First-principles data

carbon-doped oxide (SiCOH) with one CH3 for every three Si (amorphous Si₃₀C₁₀O₅₅H₃₀ model), one Cl2 molecule, at one supercell's bottleneck, ringed by 9 Si and 9 O atoms and centred 2.11 Å from the nearest atom of the empty host, with a closest Cl–O contact of 2.58 Å
functional: transition-state theory on r2SCAN+rVV10
remark: not checked against measurements; the glass is a bond-switching model; a lower path may be missing; uncertain by an order of magnitude or more; a real film may be far more permeable
log₁₀ gas permeability in mol·m/(m²·s·Pa), that cell, dilute limit, 200 °C: -25.4
log₁₀ gas permeability in mol·m/(m²·s·Pa), that cell, dilute limit, 400 °C: -22.6

amorphous Si₄₂C₁₀O₆₄ cell representing H-free SiOC with 9 at.% C, one triplet O2 molecule
functional: transition-state theory on PBE0-D3(BJ) on r2SCAN+rVV10 geometries
remark: not checked against measurements; the glass is a bond-switching model; the search can miss sites where the gas takes an electron or reacts; uncertain by an order of magnitude or more; a real film may be far more permeable; in some cells the barrier is only a lower bound for its path
log10 permeability in mol/(m s Pa) at 25 °C (dilute-gas limit, median of 5 cells): -23.2
log10 permeability in mol/(m s Pa) at 200 °C (dilute-gas limit, median of 5 cells): -20.2
log10 permeability in mol/(m s Pa) at 400 °C (dilute-gas limit, median of 5 cells): -18.6
log10 permeability in mol/(m s Pa) at 900 °C (dilute-gas limit, median of 5 cells): -16.8

hydrogenated amorphous silicon carbonitride (SiCN:H) with 39% H (modelled as Si36N22C28H54), one HF molecule
functional: transition-state theory on PBE0-D3(BJ) on r2SCAN+rVV10 geometries
remark: not checked against measurements; the glass is a bond-switching model; for the intact gas, which may also react with the glass; uncertain by an order of magnitude or more; a real film may be far more permeable; in some cells a lower path may be missing, or the barrier is only a lower bound for its path, or the top is approximate, as no saddle converged, or what the saddle joins is unconfirmed
log10 permeability in mol/(m s Pa) at 200 °C (dilute-gas limit, median of 5 cells): -13.1
log10 permeability in mol/(m s Pa) at 400 °C (dilute-gas limit, median of 5 cells): -13.3

organosilicate glass (SiCOH) with two methyl groups to three Si (modelled as Si27C18O45H54), one H2O molecule, at one cell's bottleneck, centred 2.37 Å from the nearest atom of the undisturbed glass, closest contact H to H 2.08 Å
functional: transition-state theory on r2SCAN+rVV10
remark: not checked against measurements; the glass is a bond-switching model; a lower path may be missing; uncertain by an order of magnitude or more; a real film may be far more permeable
log₁₀ gas permeability in mol·m/(m²·s·Pa), that cell, dilute limit, 200 °C: -11.9
log₁₀ gas permeability in mol·m/(m²·s·Pa), that cell, dilute limit, 400 °C: -12.3

CH₂-bridged OSG (SiCOH) with CH₂ at 25% of the bridging sites (modeled as Si₃₂C₁₆O₄₈H₃₂), one triplet O2 molecule
functional: transition-state theory on PBE0-D3(BJ) on r2SCAN+rVV10 geometries
remark: not checked against measurements; the glass is a bond-switching model; the search can miss sites where the gas takes an electron or reacts; uncertain by an order of magnitude or more; a real film may be far more permeable
log10 permeability in mol/(m s Pa) at 25 °C (dilute-gas limit, median of 5 cells): -24.0
log10 permeability in mol/(m s Pa) at 200 °C (dilute-gas limit, median of 5 cells): -20.5
log10 permeability in mol/(m s Pa) at 400 °C (dilute-gas limit, median of 5 cells): -18.7

low-density amorphous form of SiO₂, one triplet O2 molecule
functional: transition-state theory on PBE0-D3(BJ) on r2SCAN+rVV10 geometries
remark: not checked against measurements; the glass is a bond-switching model; the search can miss sites where the gas takes an electron or reacts; uncertain by an order of magnitude or more; a real film may be far more permeable; in some cells the top is approximate, as no saddle converged, or what the saddle joins is unconfirmed
log10 permeability in mol/(m s Pa) at 25 °C (dilute-gas limit, median of 5 cells): -11.3
log10 permeability in mol/(m s Pa) at 200 °C (dilute-gas limit, median of 5 cells): -11.9
log10 permeability in mol/(m s Pa) at 400 °C (dilute-gas limit, median of 5 cells): -12.1
log10 permeability in mol/(m s Pa) at 900 °C (dilute-gas limit, median of 5 cells): -12.2

amorphous SiO₂ containing one OH for every six silicon atoms (simulated as Si₃₆O₇₅H₆), one NH3 molecule, at one supercell's bottleneck, ringed by 9 Si and 9 O atoms and centred 1.73 Å from the nearest atom of the empty host, with a closest H–O contact of 1.88 Å
functional: transition-state theory on r2SCAN+rVV10
remark: not checked against measurements; the glass is a bond-switching model; may hold only below about 10^-1 Pa; uncertain by an order of magnitude or more; a real film may be far more permeable
log₁₀ gas permeability in mol·m/(m²·s·Pa), that cell, dilute limit, 25 °C: -22.3

organosilicate glass (SiCOH) with CH3/Si = 1 (Si₂₂C₂₂O₃₃H₆₆ model), one H2O molecule, at one supercell's bottleneck, with a closest H–H contact of 2.07 Å and its centre 1.65 Å from the nearest atom of the empty host
functional: transition-state theory on r2SCAN+rVV10
remark: not checked against measurements; the glass is a bond-switching model; may hold only below about 10^4 Pa; a lower path may be missing; uncertain by an order of magnitude or more; a real film may be far more permeable
log₁₀ gas permeability in mol·m/(m²·s·Pa), that cell, dilute limit, 25 °C: -13.4

a-C:H with 36 at.% H (modeled as C₉₆H₅₄), one HF molecule
functional: transition-state theory on PBE0-D3(BJ) on r2SCAN+rVV10 geometries
remark: not checked against measurements; the glass is a bond-switching model; may hold only below about 10^2 Pa; uncertain by an order of magnitude or more; a real film may be far more permeable
log10 permeability in mol/(m s Pa) at 25 °C (dilute-gas limit, median of 5 cells): -28.2